Ag2Na4SbAs (space group Amm2) | HSE06@PBE | computed band gap: 1.13 eV
FeCoSeTe (space group Pmm2), sheet, 4 layers | rev-vdW-DF2 (remark: doubtful) | computed band gap: 0.00 eV
GeSi3C3Sn (space group P3m1) | r2SCAN | density of states within about 0.4 eV of the Fermi level: 0.092 states/eV per atom
Ga2In2SSe3 (space group P3m1), substitutional bromine on the sulfur site, substituted fraction x = 1/4 | revPBE+D3 (remark: doubtful: the moment doesn't fit the electron count, so bands are partly filled on this k-mesh) | net spin moment of the cell: 0.555 μB | largest spin moment on one atom: 0.031 μB
antifluorite lithium telluride (110) surface, t_film = 11.5 Å | HSE06@PBE | computed smallest direct gap: 3.414 eV
AgZn2Sr (110) surface (space group P4/mmm), t_film = 9.7 Å | SevenNet-l3i5 (machine-learned potential) | surface energy: 0.25 J/m²
SiGe (space group Cm), neutral germanium vacancy (next to 1 Ge and 3 Si), Si-rich case, periodic cell with 36 atoms | r2SCAN (remark: doubtful: it includes the strain energy of another functional's geometry) | formation energy: 3.76 eV
alumina (100) surface (space group Pbcn), t_film = 7.1 Å | PBE | electron affinity: 2.12 eV [measured: Al2O3 (amorphous): electron affinity = 3 eV]
titanium orthosilicate (100) surface (space group Pmn2_1), t_film = 7.0 Å | PBEsol | mean distance to the nearest neighbour: 1.739 Å | distance between the film's outermost nuclei: 6.125 Å | shortest distance between two atoms: 1.636 Å
C54 TiSi2 (space group Fddd), (010) surface, 8.2 Å film | PBE | density of states within about 0.2 eV of the Fermi level: 0.518 states/eV per atom
BaSe2 (space group C2/c), (010) surface, 4.8 Å film | r2SCAN | mean distance to the nearest neighbour: 2.651 Å | distance between the film's outermost nuclei: 3.245 Å | shortest distance between two atoms: 2.378 Å
ReSTe (space group F-43m) | PBE (remark: doubtful: it includes the strain energy of another functional's geometry) | formation energy: -0.38 eV per atom
L11 PtCu (space group R-3m), neutral Pt-on-Cu antisite, 32-atom cell, Pt-rich | PBE | formation energy: 0.04 eV
Sn2ZrSe6 (space group C2/m), nanosheet, 2L | LDA | electron affinity: 5.83 eV
vacancy-ordered double perovskite Rb2PdCl6 (space group Fm-3m), (111) surface, 5.7 Å film | HSEsol | computed band gap: 2.72 eV
NiPd2IrGe2 (space group P-4m2) | PBEsol (remark: doubtful: it includes the strain energy of another functional's geometry) | formation energy: -0.41 eV per atom
Nb2CSn MAX phase | PBEsol | density of states within about 0.4 eV of the Fermi level: 0.476 states/eV per atom
TiSSe (space group P3m1), substitutional bismuth on the selenium site (site 3 of 3), substituted fraction x = 1/12 | PBE+D3(BJ) | density of states within about 0.4 eV of the Fermi level: 0.368 states/eV per atom
AlGaInN3 (space group Cm), with +1.5% equibiaxial strain applied parallel to (11-20) | PBE | lattice constant a: 5.408 Å | lattice constant b: 3.053 Å | lattice constant c: 7.723 Å
tetragonal ZrOS (space group P4/nmm), (100) surface, 5.4 Å film | PBE | ionization potential: 5.71 eV
Ga2NAs (space group P3m1) | PBEsol | density of states within about 0.4 eV of the Fermi level: 0.147 states/eV per atom
chalcopyrite AgGaSe2 (space group I-42d), (110) surface, 6.3 Å film | PBEsol+D3 (remark: doubtful: it includes the strain energy of another functional's geometry) | surface energy: 0.55 J/m²
Se3S5 (space group Cm) | PBE+D3(BJ) | mean distance from Se to its nearest neighbour: 2.240 Å | mean distance from S to its nearest neighbour: 2.174 Å
CrMoSi2 (001) surface (space group P2_1), t_film = 4.7 Å | LDA (remark: doubtful: the average over energy may be far from the value at the Fermi level itself, and can even change the other way) | density of states within about 0.2 eV of the Fermi level: 0.840 states/eV per atom